S3Cl in P-1 | r²SCAN+D4 | magnetization M: 0.00 μ_B/atom
Ba<sub>2</sub>Pt<sub>3</sub>O<sub>4</sub>Cl<sub>2</sub> in I4/mmm, #139 | PBE | magnetization M: 0.00 μ_B/atom